Calculated properties

Q: What does r2SCAN on HSE06 geometries give for Au on Ga's site in zinc-blende GaP (F-43m) (charge +1, spin 3/2, about Td symmetry, nucleus: Ga with 4 P at 2.36 Å, 9.44 Å from the atom with the most spin, mean of 4 alike) (remark: the ground state is unsure; the isotropic part lacks core polarization; in a test radical the isotropic part was over 25% off the all-electron value)?
A: The A_iso(⁶⁹Ga) is -1.39 MHz and the axial hyperfine coupling constant b of ⁶⁹Ga (with A∥ = a + 2b) is 0.03 MHz.

Task: estimate the DD-PBE0 on HSE06 geometries result for interstitial Mo in wurtzite GaN (P63mc) (charge +1, spin 1/2, about C3v symmetry, nucleus: Ga with 4 N at 1.93 to 1.96 Å, 3.85 Å from the atom with the most spin, mean of 3 alike) (remark: the isotropic part lacks core polarization).
Answer: A_iso(⁶⁹Ga) 21.2 MHz and axial hyperfine coupling constant b of ⁶⁹Ga (with A∥ = a + 2b) 1.12 MHz

Q: What does HSE06 give for W on Ga's site in InGaZnO4 (P2/m) (Ga and Zn ordered in rows, charge +2, spin 1/2, about Cs symmetry, nucleus: Ga with 4 O at 1.87 to 1.92 Å, 3.26 Å from the atom with the most spin) (remark: sensitive to the k-mesh; the isotropic part lacks core polarization)?
A: The A_iso(⁶⁹Ga) is 173 MHz and the axial hyperfine coupling constant b of ⁶⁹Ga (with A∥ = a + 2b) is 4.35 MHz.

Q: What does PBEsol on HSE06 geometries give for the (Ga_Al–V_Al) defect complex in α-Al2O3 (charge -2, spin 1/2, about C1 symmetry, nucleus: Ga with 6 O at 1.81 to 2.19 Å, part of the defect, 4.13 Å from the atom with the most spin) (remark: the isotropic part lacks core polarization)?
A: The A_iso(⁶⁹Ga) is -7.12 MHz and the axial hyperfine coupling constant b of ⁶⁹Ga (with A∥ = a + 2b) is 0.88 MHz.

Task: estimate the r2SCAN on HSE06 geometries result for Ca on Ga's site next to interstitial Li in beta-Ga2O3 (C2/m) (charge +1, spin 1/2, on the Ga site with 6 O at a mean 2.00 Å, about C1 symmetry, nucleus: Ga with 6 O at 1.94 to 2.07 Å, 2.07 Å from the atom with the most spin) (remark: the isotropic part lacks core polarization; in a test radical the isotropic part was over 25% off the all-electron value).
Answer: A_iso(⁶⁹Ga) -44.0 MHz and axial hyperfine coupling constant b of ⁶⁹Ga (with A∥ = a + 2b) -0.55 MHz

Q: What does DD-PBE0 on HSE06 geometries give for a W_i center in zinc-blende GaAs (F-43m, no. 216) (charge +3, spin 3/2, about Td symmetry, nucleus: Ga with 4 As at 2.43 to 2.51 Å, 4.73 Å from the atom with the most spin, mean of 12 alike) (remark: the isotropic part lacks core polarization)?
A: The A_iso(⁶⁹Ga) is 3.43 MHz and the axial hyperfine coupling constant b of ⁶⁹Ga (with A∥ = a + 2b) is 0.47 MHz.